{"compound": "monoclinic PtSe2O8", "space_group": "#12", "method": "HSE06+D3", "computed energy gap [eV]": 3.69}
{"compound": "triclinic Rb2Na2ZrS3Se", "space_group": "#1", "method": "HSE12", "computed energy gap [eV]": 4.08}
{"compound": "tetragonal Ca4SbTe2Cl", "space_group": "#139", "method": "LDA (VWN)", "computed energy gap [eV]": 1.15}
{"compound": "orthorhombic CdSO4", "space_group": "#31", "system": "constrained to the MgSO4 lattice", "method": "DD-r2SCANH", "computed energy gap [eV]": 7.97}